First-principles data

## P6₃22 BaAl₂O₄ (0001) grown on P-4m2 HgCdTe₂ (100) [zincblende (110)]
r2SCAN+rVV10 with HSE06 band edges results
VBO (BaAl₂O₄ relative to HgCdTe₂): -2.80 eV
CBO (BaAl₂O₄ relative to HgCdTe₂): 2.41 eV

## Fm-3m SrO (100) grown on P6₃/mmc Li₃P (0001), coincidence cell 2
r2SCAN+rVV10 with HSE06 band edges results
VBO (SrO relative to Li₃P): -2.31 eV
CBO (SrO relative to Li₃P): 1.18 eV